Calculated properties

| crystal | space group | case | theory | remark | result | lab value |
|---|---|---|---|---|---|---|
| Zn7Se6Te | R3m | - | r2SCAN | - | hole mass (harmonic mean over directions) 0.329 m_e | - |
| C8H18N2Te4 | C2/m | - | r²SCAN+D3(BJ) | - | hole mass (harmonic mean over directions) 1.098 m_e | - |
| TiZn₂Ag₄GeS₈ | C2, no. 5 | constrained to the Ag₄Zn₂TiGeSe₈ lattice | r2SCAN | - | hole mass (harmonic mean over directions) 1.356 m_e | - |
| ZrMgO₃ | P4mm, no. 99 | - | r²SCAN+rVV10 | doubtful | hole mass (harmonic mean over directions) 1.514 m_e | - |
| ordered Hf₀.₅Ti₀.₅O₂ | P4̄2₁m, no. 113 | - | LDA | - | hole mass (harmonic mean over directions) 2.308 m_e | - |
| C₆H₆IN | P2₁/m, no. 11 | - | rVV10 | doubtful | hole mass (harmonic mean over directions) 3.452 m_e | - |
| NiPb₂F₆ | P3̄m1, no. 164 | - | PBEsol+U | - | hole mass (harmonic mean over directions) 4.517 m_e; shear modulus (Hill average) 33.00 GPa; Young's modulus (Hill average) 89.14 GPa; elastic constant C11 130.7 GPa; elastic constant C12 73.03 GPa; elastic constant C13 84.25 GPa | - |
| KRhGeS4 | Imma | - | r2SCAN | doubtful | hole mass (harmonic mean over directions) 1.582 m_e | - |
| BiSr₂SbO₂S₃ | P1̄, no. 2 | ordered P1̄ structure with 80% unlike-atom pairs | PBEsol | doubtful: it relaxed to a cell whose proportions differ from the given one's by over 8% | hole mass (harmonic mean over directions) 0.483 m_e; energy relative to the Cm order 0.415 meV/atom | - |
| rhombohedral AlLaO₃ | - | - | SCAN | - | hole mass (harmonic mean over directions) 1.630 m_e; median energy of the optical transitions 9.725 eV | - |
| Ag₂SrGeS₃Se | P2₁, no. 4 | - | r2SCAN | - | hole mass (harmonic mean over directions) 0.417 m_e; energy relative to the P1 order -0.672 meV/atom | - |
| Al₃GaP₃Sb | R3m, no. 160 | - | TASK | - | hole mass (harmonic mean over directions) 0.302 m_e | - |
| TeO₂ | C2/c, no. 15 | strained +1.5% in shear between [100] and [010] | mBEEF | - | hole mass (harmonic mean over directions) 1.133 m_e | - |
| CrW₂S₄Se₂ | P3m1, no. 156 | - | TASK | - | hole mass (harmonic mean over directions) 1.044 m_e | - |
| SnZrSe₂S₂ | P4̄, no. 81 | under 1.5 GPa | PBEsol | doubtful | hole mass (harmonic mean over directions) 1.153 m_e | - |
| Mo₂AgLuO₈ | P3̄m1, no. 164 | under 10 GPa | r²SCAN+SOC | doubtful | hole mass (harmonic mean over directions) 4.128 m_e | - |
| Ga₂In₂SSe₃ | Pm, no. 6 | (001) plane strained biaxially by -2.4% | EV93 | - | hole mass (harmonic mean over directions) 0.464 m_e | - |
| LaKO₂ | P6₃/mmc, no. 194 | constrained to the KYO₂ lattice | r2SCAN | doubtful | hole mass (harmonic mean over directions) 1.436 m_e | - |
| Pt₂SnTiS₈ | C2/m, no. 12 | - | PBEsol | doubtful | hole mass (harmonic mean over directions) 0.599 m_e | - |
| Al3Cu3SeS5 | P31m | on the lattice of Sc3Cu3SeS5 | r²SCAN+D3(BJ) | - | hole mass (harmonic mean over directions) 1.284 m_e | - |
| Ca2Hf2ZrO8 | C2/m | - | TASK | doubtful | hole mass (harmonic mean over directions) 2.275 m_e | - |
| C₁₆H₁₁BrO | P2₁/c, no. 14 | under 1.5 GPa | rVV10 | - | hole mass (harmonic mean over directions) 3.100 m_e | - |
| CdTe | P3̄m1, no. 164 | - | rev-vdW-DF2 | - | hole mass (harmonic mean over directions) 0.595 m_e; shear modulus (Hill average) 7.95 GPa; Young's modulus (Hill average) 21.11 GPa; elastic constant C11 47.55 GPa; elastic constant C12 20.30 GPa | CdTe (F-43m): shear modulus 13.9 GPa (polycrystal); CdTe (cubic, F-43m): Young's modulus 36.52 GPa; CdTe (zincblende, F-43m): hole mass 0.63 m_e (300 K) |
| PbMg₂F₆ | P3̄1m, no. 162 | - | GLLB-SC | doubtful | hole mass (harmonic mean over directions) 1.487 m_e | - |